DFT results

crystal; space group; theory; result
ScHf₂ZrN₄; P4/mmm; DFT (PBEsol); "smallest principal value of the phonon-limited resistivity tensor at room temperature 10.03 μΩ-cm; resistivity anisotropy ρ_max/ρ_min 1.00; ρ_ph(77 K) from Ziman's resistivity formula 0.88 μΩ-cm; phonon-limited temperature coefficient of resistivity α (300 K) 0.45 % per K; electron mean free time in the Drude model at room temperature 7.7 fs; PBEsol plasma energy 7.95 eV"
LaPtSb; P63mc; r2SCAN meta-GGA; "smallest principal value of the phonon-limited resistivity tensor at room temperature 55.37 μΩ-cm; resistivity anisotropy ρ_max/ρ_min 3.26; Ziman resistivity ρ_e-ph at T = 77 K (r²SCAN) 15.04 μΩ-cm; temperature coefficient of the phonon-limited resistivity at room temperature in r2SCAN 0.344 % per K; τ_Drude (300 K, r2SCAN) 21.8 fs; unscreened plasma frequency ω_p from the r²SCAN functional 1.76 eV"
LaRh₂Si₂; I4/mmm; DFT (PBEsol); "smallest principal value of the phonon-limited resistivity tensor at room temperature 18.10 μΩ-cm; resistivity anisotropy ρ_max/ρ_min 2.03; electrical resistivity of a square nanowire 8 nm wide at room temperature 26.0 μΩ-cm"
C15 YRh₂; -; DFT (PBEsol); "smallest principal value of the phonon-limited resistivity tensor at room temperature 24.61 μΩ-cm; resistivity anisotropy ρ_max/ρ_min 1.00; ρ_ph(77 K) from Ziman's resistivity formula 4.12 μΩ-cm; phonon-limited temperature coefficient of resistivity α (300 K) 0.36 % per K; electron mean free time in the Drude model at room temperature 15.4 fs; PBEsol plasma energy 3.59 eV"